Cr12GaSn2 (No. 87) by DFT-PBEsol => transverse speed of sound in a polycrystal 3.738 km/s, elastic Debye temperature 536.0 K
AsMgNi5P (No. 15) by PET-OMat-S (machine-learned potential) => transverse speed of sound in a polycrystal 2.619 km/s, elastic Debye temperature 373.2 K
Zr3Ti5Cd4Au4 (Pm) by PET-OMat-S (machine-learned potential) => transverse speed of sound in a polycrystal 2.029 km/s, elastic Debye temperature 252.6 K
NbNi4Si4Ta3 (No. 6) by SevenNet-l3i5 (machine-learned potential) => transverse speed of sound in a polycrystal 2.776 km/s, elastic Debye temperature 388.9 K
As2Cu2KNaRb2 (No. 6) by DFT-r2SCAN => transverse speed of sound in a polycrystal 1.473 km/s, elastic Debye temperature 161.2 K
Bi4CoNi3Zr4 (No. 215) by MACE-MPA-0 (machine-learned potential) => transverse speed of sound in a polycrystal 2.411 km/s, elastic Debye temperature 293.7 K
Ag3Ni4Pd (No. 69) by EAM (force field) => transverse speed of sound in a polycrystal 1.950 km/s, elastic Debye temperature 270.5 K
O12Ta4TiV (No. 8) by MACE-MPA-0 (machine-learned potential) => transverse speed of sound in a polycrystal 2.962 km/s, elastic Debye temperature 433.9 K
Rb2TiBrCl5 (I4mm) by PET-OMat-S+D3(BJ) (machine-learned potential) => transverse speed of sound in a polycrystal 1.523 km/s, elastic Debye temperature 166.3 K
BrCa3Cl2P (No. 123) by DFT-r2SCAN => transverse speed of sound in a polycrystal 3.305 km/s, elastic Debye temperature 362.2 K
Al4CaPo8Sr (No. 89) by PET-MAD-S 1.6 (machine-learned potential) => transverse speed of sound in a polycrystal 1.413 km/s, elastic Debye temperature 142.8 K
Ge2MgO12Si2Zn3 (No. 1) by MACE-MPA-0+D3(BJ) (machine-learned potential) => transverse speed of sound in a polycrystal 2.950 km/s, elastic Debye temperature 433.8 K
Cd2SnPbPAs3 (P1) by DFT-PBEsol => transverse speed of sound in a polycrystal 1.945 km/s, elastic Debye temperature 213.4 K
CaGe6Mg8Sr (No. 139) by PET-OMAD-S (machine-learned potential) => transverse speed of sound in a polycrystal 2.784 km/s, elastic Debye temperature 328.7 K
Ba4V2Se5S3 (P1) by PET-OMat-S (machine-learned potential) => transverse speed of sound in a polycrystal 1.740 km/s, elastic Debye temperature 184.8 K
CrMn4Ta (No. 38) by PET-OMat-S (machine-learned potential) => transverse speed of sound in a polycrystal 3.058 km/s, elastic Debye temperature 434.6 K